Calculated properties

monoclinic HfLuSbO<sub>6</sub> (P2) by r²SCANh => volume per atom 11.6 Å^3/atom
orthorhombic ordered Mg<sub>0.5</sub>Cd<sub>0.5</sub>Se (Cmmm) by r²SCAN+rVV10 => volume per atom 28.4 Å^3/atom
orthorhombic Ti<sub>2</sub>FeO<sub>5</sub> (Cmcm) by r²SCAN+U => theoretical density 4.13 g/cm3, energy above the lowest-energy combination of other phases 2 meV/atom
LaTaO4 (Cmc21) by PBE => magnetic moment 0.00 Bohr magnetons per atom
Li5CaEuBi3 (I4mm) by r²SCAN+rVV10 => shear modulus μ 26 GPa, Young's modulus (Y) 62 GPa
orthorhombic BiRhCe (Pnma) by r2SCAN => theoretical density 10.46 g/cm3, energy above the lowest-energy combination of other phases 23 meV/atom, energy of cohesion 4.73 eV/atom, density of states at the Fermi level 1.00 per eV per atom
orthorhombic CaSr<sub>2</sub>GeH<sub>2</sub> (Cmcm) by r²SCANh => computed band gap 1.10 eV
PdSn3 (Cmce) by PBE => ΔH<sub>f</sub> -0.28 eV/atom
orthorhombic Mg<sub>2</sub>BaP<sub>2</sub> (Pnma) by r2SCAN => magnetic moment 0.00 Bohr magnetons per atom
RbK2Ag3Sb2 (R-3m) by HSE06 => computed E<sub>g</sub>^dir 1.82 eV, theoretical density 4.63 g/cm3
TlBi2CuTe4 (Cmc21) by r²SCAN+rVV10 => volume per atom 32.0 Å^3/atom
tetragonal MnTiH<sub>4</sub> (I4<sub>1</sub>/amd) by PBEsol => theoretical density 4.80 g/cm3, density of states at the Fermi level 0.41 per eV per atom